At the r²SCAN level, Al substituting for Ni at the coincidence interface of Pnma NiSi(010) with Ta-terminated WC-type TaN(0001) (areal solute density 1/1.42 nm⁻², commensurate 5:19 surface cells, θ = 7.4°, ε(TaN) = 3.5%, -3%) (remark: not checked against measurements; an idealized interface, with no sites tried inside the TaN; the host has moments that may be an artifact; the conductor would break within itself first) shows a solute energy on the TaN fracture surface minus that on a substitutional site in bulk NiSi of -1.56 eV.